DFT results

Ni3PdGa3Al (space group R3) by r2SCAN meta-GGA => density of states at the Fermi level 0.30 per eV per atom